First-principles data

Compound  Symmetry  System  Method  Density of electronic states g(E) within roughly 0.4 eV on either side of the Fermi level [states/eV per atom]
Ca₂AgIn₈  P4/mmm, no. 123  neutral In self-interstitial, 44-atom simulation cell  r²SCAN  0.384
Pd₂Au₃CuSn₆  C2/m, no. 12  -  r2SCAN+SOC  0.339
Rh₂AgSn₄  R3̄m, no. 166  -  HSE06  0.331
ScAg4  I4/m  -  HSE06  0.296